Computed values

Formula, System, Method, Remark, Energy relative to bulk rutile (P42/mnm) [meV per cation]
freestanding (110)-oriented rutile TiO2 (P42/mnm) film 3 cation layers thick, nothing adsorbed on either face, LDA on r2SCAN+rVV10 geometries, not checked against measurements; these methods wrongly put other TiO2 phases below rutile, 417.8